Calculated properties

Crystal	Symmetry	System	Theory	Remark	Result
amorphous In-Zn-O with In:Zn = 1:2	-	O atom (bonded to 4 Zn at 1.93 to 2.00 Å), sample 3, generated by quenching, no defect introduced	r²SCAN	such values missed their lab check; a learned potential made the glass; the sign means little, as η is near 1	¹⁷O QCC (C_Q) 2.01 MHz; η_Q 0.94
ferroelectric orthorhombic HfO2	-	substitutional C on the O site (C_O), 4-coordinate O site, mean O–Hf bond length 2.18 Å, spin-only moments 0 μB (charge +4) and 1 μB (charge +3), charge +4 in a higher-lying local minimum	HISS	it has rearranged away from the named sites; such values missed their lab check	Franck–Condon relaxation energy in charge state +4 after a vertical transition from charge state +3 1.65 eV; mean number of phonons emitted (Huang–Rhys factor) on relaxing in charge state +4 from the charge +3 geometry 51; effective phonon frequency ħΩ for charge state +4 in the +4/+3 configuration coordinate diagram 28 meV; Franck–Condon relaxation energy in charge state +3 after a vertical transition from charge state +4 1.69 eV; mean number of phonons emitted (Huang–Rhys factor) on relaxing in charge state +3 from the charge +4 geometry 46; effective phonon frequency ħΩ for charge state +3 in the +4/+3 configuration coordinate diagram 33 meV
HF attack on a Ga(OH)2(H2O)-AsH2 cluster representing GaAs with Ga–As bond rupture in aqueous medium	-	1 more explicit water molecule(s), etchant 1 M, mechanism in which the metal first takes up the new group	r²SCAN-D4/SMD//B3LYP-D4	this method missed its lab check; includes the metal's uptake of water; the metal may hold too few waters	ΔG(separated reactants → reactant complex) at 25 °C -13.5 kJ mol⁻¹; Gibbs activation energy ΔG‡ of TS1 measured from the separate reactants (2 H transfers with formation of the Ga-F bond, 25 °C) 15.6 kJ mol⁻¹; relative free energy ΔG of IM1 at 25 °C (bond still intact, new ligand other than water at the metal centre, separated reactants taken as zero) -30.4 kJ mol⁻¹; free energy at 25 °C of the second activated complex (3 hydrogen transfers) relative to the sum of the individual reactant free energies 32.5 kJ mol⁻¹; ΔG(IM2) relative to isolated reactants (bond unbroken, new metal-bound group other than H₂O, T = 25 °C) 3.6 kJ mol⁻¹; product-complex free energy at 25 °C, referenced to the free reactants -7.6 kJ mol⁻¹
Si-I	-	substitutional Se adjacent to substitutional Ga (Se_Si–Ga_Si), charge 0, spin 1/2, about C3v symmetry, nucleus: Si with 4 Si at 2.36 Å, 5.84 Å from the atom with the most spin, mean of 3 alike	HSE06	probably depends on the cell's size; the isotropic part lacks core polarization	²⁹Si A-tensor principal component of least magnitude -16.7 MHz; median-magnitude eigenvalue of A(²⁹Si) -16.8 MHz; largest-magnitude principal value of the ²⁹Si hyperfine tensor -17.5 MHz
a-InGaZnO (In:Ga:Zn = 2:3:1)	-	In atom (bonded to 5 O at 2.05 to 2.41 Å), sample 5, generated by quenching, no defect introduced	r²SCAN	such values missed their lab check, which had only other elements; a learned potential made the glass	¹¹⁵In C_Q -207 MHz; η_Q 0.48
O out-diffusion at the Cu(100) surface	-	oxygen overlayer of 5.1 atoms/nm² (3 per cell), most loosely bound atom migrating from its most stable interstitial site in the top 2.15 Å to its most stable adsorption site, others left adsorbed	RPBE + harmonic transition-state theory on rescaled rev-vdW-DF2 geometries and vibrations	not checked against measurements	log10 of the rate coefficient in 1/s at 200 °C 8.8; log10 of the rate coefficient in 1/s at 300 °C 9.5; log10 of the rate coefficient in 1/s at 400 °C 10.0
amorphous In-Ga-Zn oxide (In:Ga:Zn = 2:1:1)	-	O atom (bonded to 3 In and 1 Ga; 2.61 Å from the defect) at an O vacancy holding one H (charge -1; as H on metal; the missing O was bonded to 2 In and 1 Ga; nearest metals In at 2.0 Å, In at 2.1 Å, Ga at 2.1 Å, Zn at 2.7 Å and Zn at 3.2 Å)	r²SCAN	not checked against measurements; a learned potential made the glass; it may ionize in a larger cell; metals trap two of the electrons, and in HSE06 such forms are almost never as stable as charge +1; without the cell's charged background, about 0.2 eV higher per unit of positive charge; with the core hole its sign may differ	initial-state oxygen 1s core-electron binding energy minus its mean value in the film without defects -0.26 eV; initial-state oxygen 1s core-electron binding energy minus that of the same atom without the defect 0.03 eV
the reaction ScCp2Cl* → Sc(cyclo[CCHCHCHCH])CpCl* + H* on Al/Sc-terminated Al3Sc(111) precovered with 6.9 Cl per nm²	-	2.03 nm² cell	harmonic transition-state theory on r²SCAN+rVV10//rev-vdW-DF2	the same calculation in rev-vdW-DF2 missed its lab check on clean surfaces' barriers; any barrier to entering the layer is left out; may be too fast, as any rise to the separated fragments isn't counted	log10 of the reactive sticking coefficient at 300 °C, neglecting site blocking by the layer -4.0
3/4-ML F-covered AlN(0001) (ML = one F per top Al) after uptake of 6.0 HF per nm²	-	surface unit cell of 1.00 nm²	r²SCAN+rVV10	a rebuilt layer, which a real surface needn't reach; the polar slab has an unscreened field	initial mean Bader charge of surface N later bonded to 1 added H -2.47 e; ⟨q_Bader⟩ after modification, surface N coordinated by 1 added H -2.03 e; average initial length of the N–Al back bonds left unbroken by the modification, for surface N atoms that bond to 1 added H 1.898 Å; mean interatomic distance along intact N–Al back bonds in the modified surface, for surface N binding 1 added H 1.907 Å
Ag	Fm-3m	free-standing 1.19 nm thick (111) film, 5 atomic planes, ordered array of 6.9 O adatoms per nm² on the upper surface	PBEsol on rescaled r²SCAN geometries	-	N(E_F) per atom of the conductor 0.398 states/(eV atom)
single Zr adatom at a triangular-microfacet step edge (B step) on the (0001) face of Hf	-	-	transition-state theory on PBEsol	the same calculation in r2SCAN+rVV10 missed its lab check on barriers; only a scale, as the barrier is under 3 kT	adatom jump rate per path on the terrace at 25 °C 4.2e+11 s⁻¹; adatom jump rate per path on the terrace at 100 °C 5.4e+11 s⁻¹; adatom jump rate per path on the terrace at 250 °C 7.2e+11 s⁻¹; adatom jump rate per path on the terrace at 400 °C 8.5e+11 s⁻¹
CuAl	C2/m	interstitial F, having pushed one Cu off its site, cell with β = 125°	LAK + defect scattering theory	not checked against measurements; less reliable, as a host atom has left its site	isotropic average of the dilute-limit defect resistivity per at.% 14.7 μΩ cm per at.%